[AFQMC on cohesion (against r2SCAN)] Be1 Li2 O2 (Ibam, orthorhombic): auxiliary-field quantum Monte Carlo correction to the cohesive energy = -0.01 eV/atom
[AFQMC on cohesion (against r2SCAN)] Li2PO2N (Cmc21): auxiliary-field quantum Monte Carlo correction to the cohesive energy = 0.04 eV/atom
[AFQMC on cohesion (against r2SCAN+rVV10)] Cs1 Na2 Sb1 (Fm-3m, cubic): auxiliary-field quantum Monte Carlo correction to the cohesive energy = -0.03 eV/atom
[AFQMC on cohesion (against r2SCAN)] anti-K2NiF4-type Ca4As2O: auxiliary-field quantum Monte Carlo correction to the cohesive energy = -0.22 eV/atom
[AFQMC on cohesion (against r2SCAN)] half-Heusler LiZnAs (F-43m): auxiliary-field quantum Monte Carlo correction to the cohesive energy = 0.00 eV/atom
[AFQMC on cohesion (against r2SCAN)] Al2 N2 O2 Si1 (P21/m, monoclinic): auxiliary-field quantum Monte Carlo correction to the cohesive energy = 0.01 eV/atom
[AFQMC on cohesion (against r2SCAN)] B2 O5 Si1 (C2, monoclinic): auxiliary-field quantum Monte Carlo correction to the cohesive energy = -0.07 eV/atom
[AFQMC on cohesion (against r2SCAN)] O2 Rb1 Tl1 (R-3m, rhombohedral): auxiliary-field quantum Monte Carlo correction to the cohesive energy = 0.07 eV/atom
[AFQMC on cohesion (against r2SCAN)] SrCu2GeS4 (I-42m): auxiliary-field quantum Monte Carlo correction to the cohesive energy = 0.00 eV/atom
[AFQMC on cohesion (against r2SCAN)] Be4 N4 Si1 (Pmm2, orthorhombic): auxiliary-field quantum Monte Carlo correction to the cohesive energy = -0.07 eV/atom
[AFQMC on cohesion (against r2SCAN)] wurtzite beryllia: auxiliary-field quantum Monte Carlo correction to the cohesive energy = -0.11 eV/atom
[AFQMC on cohesion (against r2SCAN+rVV10)] As7 Sb1 (P1, triclinic): auxiliary-field quantum Monte Carlo correction to the cohesive energy = -0.09 eV/atom
[AFQMC on cohesion (against r2SCAN)] I2 O1 Sr2 (Ibam, orthorhombic): auxiliary-field quantum Monte Carlo correction to the cohesive energy = 0.02 eV/atom
[AFQMC on cohesion (against r2SCAN)] CsSbBr6 (F-43m): auxiliary-field quantum Monte Carlo correction to the cohesive energy = 0.09 eV/atom
[AFQMC on cohesion (against r2SCAN)] Ag1 As1 O3 (R-3, rhombohedral): auxiliary-field quantum Monte Carlo correction to the cohesive energy = 0.04 eV/atom
[AFQMC on cohesion (against r2SCAN)] alpha-lithium gallium oxide (R-3m, rhombohedral): auxiliary-field quantum Monte Carlo correction to the cohesive energy = 0.07 eV/atom